Computed values

| Formula | Symmetry | Case | Theory | Result |
|---|---|---|---|---|
| trigonal Nb₃V₂C₂N₃ | No. 156 | neutral niobium vacancy (Vac_Nb) (site 3 of 3), calculated in a cell of 40 atoms | DFT (PBEsol) | DOS within ~0.4 eV of E_F 0.456 states/eV per atom |
| RbLaS2 | R-3m | (11-20) surface, 6.4 Å film | SCAN+rVV10 | ionization potential 4.19 eV |